ZrTiPdPtSi2 [I212121] by MS1 -> cell volume per atom 17.7 A^3/atom
Ba2GaNbO6 [Fm-3m], ε_biax = -1.5% in the (111) plane by r²SCAN+D3(BJ)-ATM (remark: without LO-TO splitting) -> maximum zone-center phonon frequency (no LO-TO splitting) 800 cm^-1
MgTa2Sn [P4/mmm], with the lattice vectors of MgZr2Sn by r2SCAN -> mean nearest-neighbour (NN) spacing 3.102 Å, Ta-site bond length averaged over the 12 nearest neighbours 3.133 Å
TaNbCo2Si2 [P-4m2], +0.75% biaxial strain in the (001) plane by r2SCAN -> lowest optical phonon frequency at Γ (imaginary shown as negative) 147.2 cm^-1, mean clamped-ion dielectric constant 19.20, directionally averaged long-wavelength refractive index 4.382
Rb2InSbTe4 [P2/m], with the lattice vectors of Rb2YSbTe4 by HSE06 -> computed electronic band gap 0.81 eV
YAgSeS [P3m1], 3/3 superlattice by r2SCAN -> cell volume per atom 24.8 A^3/atom
Ba2SnF8 [C2/m] by r2SCAN -> Γ-point frequency of the computational cell's topmost phonon branch 595.1 cm^-1
SrPdAuSi2 [I-4m2], +2.4% strain along the [110] axis, no transverse cell relaxation by r2SCAN -> DOS within ~0.2 eV of EF 0.416 states/eV per atom, elastic strain energy 4.435 meV per atom, tension-positive uniaxial stress 3.028 GPa